Simulation summary

With r²SCAN shifted to the HSE06 gap, we obtain for La2Ti4O11 [C2/c] a refractive index at 589 nm (nearly perpendicular to the bc plane) of 2.16, a refractive index at 589 nm (along b) of 2.20 and a refractive index at 589 nm (at 9° from c) of 2.22. With r²SCAN shifted to the HSE06 gap, we obtain for Cs2RbKV2O7 [C2/m] a refractive index at 589 nm (at 35° from c) of 1.74, a refractive index at 589 nm (along b) of 1.83 and a refractive index at 589 nm (at 22° from a) of 1.84. Calculations on BaWS4 [P21/c] with r²SCAN+rVV10 shifted to the HSE06 gap yield a refractive index at 589 nm (along b) of 2.65, a refractive index at 589 nm (at 5° from c) of 2.73 and a refractive index at 589 nm (nearly perpendicular to the bc plane) of 2.86. With r²SCAN+U shifted to the HSE06 gap, we obtain for LiNiSnO4 [Imma] a refractive index at 589 nm (along a) of 2.46, a refractive index at 589 nm (along b) of 2.36 and a refractive index at 589 nm (along c) of 2.28. Calculations on FrCoTaO2F4 [C2] with r²SCAN+U shifted to the HSE06 gap yield a refractive index at 589 nm (at 59° from a) of 1.68, a refractive index at 589 nm (along b) of 1.70 and a refractive index at 589 nm (at 14° from c) of 1.78. With r²SCAN shifted to the HSE06 gap with spin–orbit coupling, we obtain for Bi3S4Cl [C2/m] a refractive index at 589 nm (at 44° from c) of 4.17, a refractive index at 589 nm (along b) of 4.57 and a refractive index at 589 nm (at 22° from a) of 4.70. With r²SCAN shifted to the HSE06 gap, we obtain for RbNbF5 [C2/c] a refractive index at 589 nm (along b) of 1.49, a refractive index at 589 nm (along a) of 1.50 and a refractive index at 589 nm (along c) of 3.38. With r²SCAN shifted to the HSE06 gap, we obtain for KNaTeO3 [P-3] a refractive index at 589 nm (across c) of 1.82 and a refractive index at 589 nm (along c) of 1.70.